DFT results

Hf4Au4InGa3 (space group #215), external pressure of 3 GPa by r2SCAN+D3(BJ) => calculated band gap 0.68 eV
In3Al2PSb4 (space group #160), (0001)-plane biaxial strain: +3%, cell clamped out of plane by HSE06 => calculated band gap 0.16 eV
Zr2InN (space group #194), (11-20)-plane biaxial strain: +2% by HSE06 (remark: without LO-TO splitting) => highest Γ-point phonon frequency 529 cm^-1
Sc2In2S (space group #166) by PBEsol => DOS near EF (about ±0.2 eV) 0.642 states/eV per atom